Q: What does DFT (r2SCAN) give for KLaSn2O6 [P4/mmm] (+0.8% biaxial strain in the (001) plane)?
A: The lattice constant a is 4.087 angstrom, the cell parameter along the c axis is 8.128 angstrom, the ρ_calc is 6.255 g/cm³, the average nearest-neighbor distance is 2.192 angstrom, the minimum first-shell distance around Sn is 2.002 angstrom and the first-shell Sn bond distance (max.) is 2.063 angstrom.

Task: estimate the GW (G₀W₀@PBE) result for Al2PAs [R3m].
Answer: calculated band gap 2.08 eV

Task: estimate the PET-MAD-S 1.6+D3(BJ) (machine-learned potential) result for LuAl3O6 [R3] (-1.6% uniaxial strain along [1-100]).
Answer: strain energy E_s 2.393 meV atom⁻¹ and uniaxial normal stress (compression negative) -5.159 GPa

Task: estimate the DFT (PBE) result for Sr2NbSnO6 [P4/mmm].
Answer: E_f -2.50 eV/atom